According to B2GP-PLYP-D3(BJ)//ωB97X-D3(BJ), gaseous IrCl (name: iridium monochloride) (remark: not checked against measurements) has an adiabatic ionization energy of 9.09 eV.
According to r2SCAN-D4/SMD//B3LYP-D4, the aqueous reaction with reactants H2O2 and Si(GeH3)2(OSiH3)2 and products H2O and Si(GeH3)(OGeH3)(OSiH3)2 (1 M in pure H2O, no dissociation, no explicit solvent waters) (remark: checked against only a few measurements) has a Gibbs energy of reaction at 25 °C of -463.4 kJ/mol.
According to rev-vdW-DF2, *CH3CN → *CH2CN + *H on the Co/Si-terminated CoSi(100) facet (remark: not checked against measurements) has a reaction energy (each species adsorbed separately) of 0.49 eV.
At the LDA level, the nonpolar orthorhombic Pbcn polymorph of HfO2 at an Co cation fraction of 3.12% and a compensating O-vacancy site fraction of 1.56% (stress-free, Hf31CoO63 SQS supercell, one configuration) (remark: not checked against measurements) shows a shortest edge of the pseudocubic cell of 4.891 Å, a middle edge of the pseudocubic cell of 5.139 Å and a longest edge of the pseudocubic cell of 5.614 Å.
According to r2SCAN-D4//ωB97X-D3(BJ), the gas-phase dissociation n-Si4H10 → Si2H5 + Si2H5 (parent molecule: tetrasilane) (remark: not checked against measurements) has a bond dissociation energy at 0 K of 2.92 eV.
At the HSE06 ΔSCF on r2SCAN+rVV10 geometries level, a C atom (bonded to 3 H and Ga; C-Ga 1.99 Å) of intact adsorbed GaMe3 on bare monoclinic-phase HfO2 (-111) substrate (at a coverage of 0.76/nm²) (remark: not checked against measurements) shows a core-level C 1s binding-energy shift (relative to C bonded to 3 H and Ga in gaseous GaMe3) of -1.01 eV.
At the CCSD(T)//ωB97X-D3(BJ) level, the gas-phase electron-impact dissociative ionization SbF2Cl + e⁻ → Cl⁺ + SbF2 + 2e⁻ (remark: not checked against measurements) shows a thermochemical threshold energy at 0 K of 16.52 eV.
At the ωB97M-V//ωB97X-D3(BJ) level, the gas-phase dissociation SiF3(OAc)⁺ → SiF3 + OAc⁺ (rearranged) (remark: not checked against measurements) shows a dissociation energy at 0 K of 2.40 eV.
According to optB88-vdW//rev-vdW-DF2, the loss of one O atom from adsorbed CF3C(O)2CHC(O)O to the Cu(111) surface, leaving CF3C(O)2CHCO* and O* (remark: the same calculation in rev-vdW-DF2 missed its lab check) has an activation barrier from the adsorbed reactant of 0.72 eV.
At the r2SCAN level, Ga on Zn's site next to a vacancy of Zn in wurtzite ZnO in P63mc (charge -1) (remark: such values missed their lab check, which had only other elements) shows an initial-state Zn 2p binding-energy shift from the perfect crystal (mean over 4 atoms 2.8 Å from the defect's centre) of -0.43 eV, an initial-state Zn 2p binding-energy shift from the perfect crystal (one atom 4.0 Å from the defect's centre) of -0.63 eV, an initial-state Zn 2p binding-energy shift from the perfect crystal (mean over 2 atoms 4.2 Å from the defect's centre) of -0.67 eV and an initial-state Zn 2p binding-energy shift from the perfect crystal (mean over 2 atoms 4.6 Å from the defect's centre) of -0.66 eV.
At the ωB97M(2)//PBE0-D3(BJ) level, the gas-phase reaction TiCp(OMe)3 + HF → TiCpF(OMe)2 + MeOH (remark: not checked against measurements; the reactants first form a complex; the barrier from the reactants' complex may be much higher) shows an activation enthalpy at 298 K (one step, from separated reactants) of -16.0 kJ/mol.
At the r2SCAN level, an O atom (bonded to 1 In and 2 Ga; 2.78 Å from the defect) at an O vacancy (charge 0; the missing O was bonded to 1 In, 2 Ga and 1 Zn; nearest metals Ga at 1.7 Å, Zn at 1.8 Å, In at 2.4 Å, Ga at 2.5 Å and Ga at 3.4 Å) in low-density amorphous structure of InGaZnO4 at 5.53 grams per cubic centimetre (remark: not checked against measurements; a learned potential made the glass; with the core hole its sign may differ) shows an initial-state O 1s binding-energy shift (relative to its element's mean in the defect-free film) of 0.07 eV and an initial-state O 1s binding-energy shift (relative to the same atom without the defect) of -0.18 eV.